Calculated properties

r²SCAN run on β-gallium oxide in C2/m, Liᵢ–N_O center, charge 0, on the O site with 4 Ga at 1.87 to 2.07 Å, atom: Ga with 5 O at 1.89 to 2.20 Å, 1 N at 1.91 Å and 1 Li at 2.30 Å, 1.9 Å from the defect finished: net Bader charge on Ga in the ground state = 1.89 e, change in Ga Bader charge relative to the perfect crystal = -0.11 e
HSE run on N_O defect in amorphous InGaZnO₄, site mean (remark: a learned potential made the glass; not checked against measurements, and a related check on crystals missed; a single hole may be bound too weakly) finished: U_eff = 0.14 eV
r2SCAN ΔSCF run on HZO in Pc, V_O–Sc_Hf center, polar orthorhombic phase, Hf and Zr in alternate (001) planes, charge +1, on the O site with 2 Hf at 2.04 to 2.13 Å and 1 Zr at 2.17 Å, atom: Sc with 6 O at 2.07 to 2.26 Å, part of the defect (remark: such values missed their lab check, which had only other elements) finished: Sc 2p binding energy minus that of scandium substituting for hafnium in charge state -1 = 0.34 eV, initial-state contribution to the Sc 2p core-level shift relative to substitutional Sc on the Hf site in charge state -1 = 0.38 eV, final-state relaxation contribution to the Sc 2p BE shift (reference: Sc on the Hf sublattice at charge -1) = -0.04 eV
GGA-PBEsol run on OH-terminated α-Al₂O₃(0001) with 15.3 bridging OH nm⁻², band of the Al-O stretch of OH bonded to two Al (2 modes per cell) at the reacting site after the step O-H* + Si(nPr)Cl3 → O-Si(nPr)Cl2* + HCl, supercell cross-section 1.4 nm² (remark: such values missed their lab check in r2SCAN+rVV10; the product may have lower forms; less sure, as it couples to atoms that were held) finished: intensity-weighted mean harmonic frequency = 669 cm⁻¹
r²SCAN run on Si-substituted α-Ga₂O₃ (R-3c) ([Si] = 2.6×10²¹ cm⁻³, 6.25% of Ga sites), without spin-orbit coupling, periodic arrangement of neutral dopant atoms, undoped bulk r2SCAN cell dimensions (remark: the same calculation in HSE06 missed its lab check) finished: optical effective mass along the c axis (undoped host, rigid bands, same electron concentration) = 0.563 m₀, optical effective mass normal to c of the undoped host at the same electron density in the rigid-band approximation = 0.526 m₀
ωB97X-D3(BJ) run on vapor-phase conversion of ReCl₅ and SiCl₃ into ReCl₄ and SiCl₄ by an abstraction mechanism finished: Hirshfeld stockholder charge on the first product's rhenium atom = 0.44 e, Si-Cl distance (new bond, second product) = 2.02 Å, Mayer bond order of the second product's new silicon–chlorine bond = 1.25, Hirshfeld charge on Si in the second product = 0.34 e
HSE06 on r2SCAN geometries run on non-crystalline In-Zn oxide of metal composition In:Zn = 2:1, O atom (bonded to 2 In and 2 Zn at 1.96 to 2.20 Å), melt-quench model no. 5, without defects (remark: such values missed their lab check; a learned potential made the glass; the sign means little, as η is near 1) finished: C_Q(¹⁷O) = 2.03 MHz
ωB97M-V//r2SCAN+rVV10 run on Si₂H₆ adsorbate on a bare m-HfO₂(001) slab, molecular adsorption, coverage 0.95 nm⁻² (remark: not checked against measurements; the surface is metastable, as it has a lower form; at best metastable, as a reacted form is lower in r2SCAN+rVV10; a bond of the surface opens) finished: adsorption energy, defined as E(adsorbate/surface) − E(surface) − E(free adsorbate) = -1.62 eV
HSE06 on r2SCAN+rVV10 geometries run on zinc blende AlN with Ga on 8.33% of the cation sites and La on 8.33% of the cation sites, stress-free, one quasi-random Al40Ga4La4N48 cell (remark: this method missed its lab check) finished: calculated band gap Eg (counting any defect levels) = 3.9 eV
rev-vdW-DF2 run on Ru(C6H6)(tmm) adsorbed on Ru(0001) precovered with 10.1 O per nm², 1.59 nm² cell, tmm: trimethylenemethane finished: d_min(C–Ru), adsorbate C to surface Ru = 2.21 Å, r_max(Ru–C), adsorbate-internal bonds = 2.31 Å, maximum C–C bond distance in the adsorbate = 1.48 Å, length of the C–H bond in the adsorbed state = 1.15 Å
r2SCAN+rVV10//rev-vdW-DF2 run on the reaction Ta(CH3)3(NH2)Cl2* → Ta(CH3)2(NH2)Cl2* + CH3* on N-terminated ε-TaN(10-11) (remark: this method puts whole depositions too far uphill; a bond is so stretched that an adsorbate may be little more than its pieces; a pose with a barely broken bond is lower) finished: reaction energy for separately adsorbed reactants and products = -2.30 eV
r2SCAN+rVV10 run on α-AlF3(01-12) at its sixfold site, ligand transfer F* + SiCl(CH3)3 → Cl* + SiF(CH3)3, which hands Cl to a top Al atom (originally bonded to 6 F), 1.92 nm² cell (remark: the product has a lower form) finished: ZPE correction to the reaction energy (separated reactants → separated products) = 0.01 eV